## B1 LaTe
GGA-PBE results
formation energy: -1.57 eV per atom
measured: formation enthalpy = -279.2 kJ/mol (298 K, Knudsen effusion mass spectrometry)

## Sr4RhSbO8 (space group C2/m)
r²SCAN results
formation energy: -2.41 eV per atom